First-principles data

| compound | space group | functional | mean Bader charge (Co) [e] | mean Bader charge (Ni) [e] | mean Bader charge (Zn) [e] |
|---|---|---|---|---|---|
| orthorhombic ZnNi2Co | Pmmm | r2SCAN | 0.16 | -0.19 | 0.23 |